first transition state in the aqueous cleavage of the Zn-O bond of Zn(OH)(H2O)2-OIn(OH)2(H2O) (a cluster model of an oxide of In, Ga, Zn or Sn, such as IGZO or ITO) by HF with H3O⁺, 3 further explicit waters, etchant at 1 mol/L, its parts already together, a path on which the metal first binds the new group; at this point: Zn-F forms by B3LYP-D4/C-PCM -> Zn-O distance (bond to the leaving group) 1.957 Å, magnitude of the imaginary frequency 105 cm-1, Zn-F distance (forming bond) 2.607 Å, angle between the forming bond and the bond to the leaving group 86 degrees
product complex of the gas-phase ligand exchange Rh(acac)(cod) + Zn(C2H5)2 → Rh(C2H5)(cod) + Zn(C2H5)(acac), singlet; acac: acetylacetonate, cod: 1,5-cyclooctadiene by ωB97X-D3(BJ) -> Zn-O distance (bond that the reaction forms) 1.95 Å, Zn-O Mayer bond order (bond that the reaction forms) 0.96